First-principles data

| Compound | Space group | Case | Functional | Remark | Result |
|---|---|---|---|---|---|
| BaMgIr | P4/nmm | compare: mixture | PBEsol | - | volume calculated with the PBEsol functional 24.23 Å3/atom; energy of formation ΔE_f (GGA-PBEsol) -0.173 eV atom⁻¹ |
| tetragonal Hf2NbSi2 | P4/mbm, #127 | - | r²SCAN | - | bulk elastic modulus 168 GPa |
| monoclinic BK3S5Sn | Cm, #8 | - | r²SCAN+rVV10 | - | modulus of rigidity (G) 6 GPa; elastic modulus 16 GPa |
| Heusler Pd2ZrAl | Fm-3m | - | r²SCAN | - | density ρ 8.30 g cm⁻³; formation energy with respect to competing phases 27 meV/atom; energy of cohesion 5.20 eV atom⁻¹; total density of states (TDOS) at E_F 0.64 per eV per atom |
| trigonal Ge6La15RbTe12 | P-31m, #162 | - | r²SCAN | - | density ρ 5.34 g cm⁻³; formation energy with respect to competing phases 115 meV/atom; energy of cohesion 4.74 eV atom⁻¹; total density of states (TDOS) at E_F 0.41 per eV per atom |
| spinel cadmium aluminate | - | - | r²SCAN | - | bulk elastic modulus 196 GPa |
| monoclinic Al3Co2GaMn2 | C2/m, #12 | - | r²SCAN | - | density ρ 6.20 g cm⁻³; formation energy with respect to competing phases 80 meV/atom; energy of cohesion 4.02 eV atom⁻¹; total density of states (TDOS) at E_F 0.22 per eV per atom |
| La3Bi5O12 | P-1 | - | r²SCAN+U | - | cell volume per atom 17.9 Å3/atom |
| monoclinic Ag2Al2S3Te | C2, #5 | - | HSEsol | - | cell volume per atom 22.7 Å3/atom |
| tetragonal Cl4KNd | I4_1/amd, #141 | - | r²SCAN+rVV10 | 4f moments left out | net spin moment 0.00 Bohr magnetons per atom |
| (110)-oriented tetragonal N3Sc2Ti surface | I4/mmm, #139 | - | r²SCAN | - | surface energy 1.32 J m-2 |
| tetragonal PdScTb | I4_1/amd, #141 | - | r²SCAN | - | E_f -0.63 eV atom⁻¹ |